Simulation summary

- Zr2TaIn (P4/mmm): DFT-r2SCAN Bader partial charge averaged over Zr sites 0.95 e, Bader partial charge averaged over Ta sites -0.91 e, Bader partial charge averaged over In sites -1.00 e